Within GGA-PBEsol, fergusonite LuNbO4 in C2/c (+0.8% uniaxial strain along [100]) (remark: without LO-TO splitting) is found to have a highest phonon wavenumber at q = 0 (without LO–TO splitting) of 795 cm⁻¹.
SnSc₂Se₄ in #166 was studied in r²SCAN, where its electron effective mass m* equals 1.02 m_e.
AgIr2Sn2 in P-3m1 was studied in vdW-DF-cx, where its enthalpy of formation equals -0.06 eV/atom.
Within GGA-PBEsol, Ca₂As₂O₇ in #12 (with the lattice vectors of Ca₂Ta₂O₇) (remark: without LO-TO splitting) is found to have a highest phonon wavenumber at q = 0 (without LO–TO splitting) of 881 cm⁻¹.
Within GGA-PBEsol, HfZrCO in #160 is found to have a volumetric mass density of 10.04 g/cm3, a mean nearest-neighbor separation of 2.253 Å, a cell parameter a of 3.183 Å, a unit-cell parameter c of 16.83 Å and a mean distance between the oxygen site and the 6 closest atoms of 2.398 Å.
Sr4ZnO5 in I4 was studied in GGA-PBEsol, where its enthalpy of formation equals -2.44 eV/atom.
MgMo2O4 in Fd-3m was studied in HSE06, where its near-Fermi-level density of states (DOS, window half-width ≈ 0.4 eV) equals 0.340 states/eV per atom.
Within r²SCAN, Ti₂CP in #194 is found to have a room-temperature resistivity of 31.4 micro-ohm cm.
Within PET-MAD-S 1.6 (machine-learned potential), La₂NSeF in #12 is found to have a G_Hill of 28.55 GPa, an E_VRH of 74.29 GPa, a Voigt-Reuss-Hill Poisson ratio ν_VRH of 0.301, a polycrystalline longitudinal sound velocity of 4.145 km/s, a polycrystalline shear wave velocity of 2.212 km/s and a Debye temperature (elastic) of 261.8 K.
Cu₂InGaSe₂O₂ in #42 was studied in HSE06, where its enthalpy of formation equals -0.74 eV/atom.
Within LDA, Ta₂GaC MAX phase (uniaxial ε_[1-100] = +2.4%, ε⊥ = 0) is found to have a near-Fermi-level density of states (DOS, window half-width ≈ 0.2 eV) of 0.416 states/eV per atom.
Within GGA-PBEsol, Ni₂AuCu in #12 is found to have a net magnetization of 0.20 μB per atom.
Within PBEsol+D3(BJ), Li₂TlGaTe₄ in #82 ([001] axis strained uniaxially by +1%) is found to have a mean atomic volume of 29.8 Å3/atom.
TiNb2 in Cmmm was studied in BEEF-vdW, where its near-Fermi-level density of states (DOS, window half-width ≈ 0.2 eV) equals 1.695 states/eV per atom.
Within r²SCAN, FrScO₂ in #122 is found to have an electron effective mass m* of 0.33 m_e.
SrZn₂GaGe in #44 was studied in PET-MAD-S 1.6 (machine-learned potential), where its bulk elastic modulus equals 56 GPa.
BiAlF₆ in #148 (at 16 GPa) was studied in DD-r²SCANH+SOC, where its calculated band gap equals 8.04 eV.
Within GGA-PBEsol, Al₂P in #164 is found to have a lowest zone-center optical phonon frequency (negative if imaginary) of 108.2 cm⁻¹.
Ga5Al3P8 in R3m was studied in PET-OMAD-S (machine-learned potential), where its mean atomic volume equals 20.2 Å3/atom.
Ta₂TiGeSi₅ in #5 was studied in LAK, where its calculated band gap equals 0.00 eV.
cubic SrF₂ in #225 was studied in GGA-PBEsol, where its bulk elastic modulus equals 74 GPa. In experiments on SrF2 (Fm-3m), the bulk modulus is 70 GPa (cubic, 293 K, polycrystal average from single-crystal data).
SbSeBr in #160 was studied in LDA, where its calculated band gap equals 0.69 eV. Experiment gives SbSeBr (SbSI type, Pnma) a band gap of 1.84 eV.
Within r²SCAN+SOC, W₅Ru₃ in #115 is found to have a mean atomic volume of 15.2 Å3/atom.
NaSbSe₃ in #12 was studied in AM05 (remark: doubtful: it includes the strain energy of another functional's geometry), where its enthalpy of formation equals -0.35 eV/atom.